{"formula": "Cs2SnBr4I2", "sg": "I4/mmm", "xc": "AM05", "me* [mₑ]": 0.39}